Simulation summary

Crystal, Symmetry, System, Theory, Result
Mg2BVO6, R3, -1.5% uniaxial strain along [11-20], DFT (PBEsol), ⟨ε⊥⟩ 0.384 %
V6PN2, "P-31m, no. 162", [11-20]–[1-100] shear strain: +6.75%, DFT (PBE), density of states N(E) averaged over approximately EF ± 0.2 eV 0.745 states/eV per atom
ordered AlTe0.25Se0.5S0.25, "P3m1, no. 156", -, DFT-LDA, electron band mass 0.45 m_0
zinc-blende mercury selenide, "F-43m, no. 216", "under biaxial strain of +2.4% in the (111) plane, other dimensions fixed", DFT (PBE), strain energy 10.25 meV per atom; average in-plane stress (tensile positive) 2.115 GPa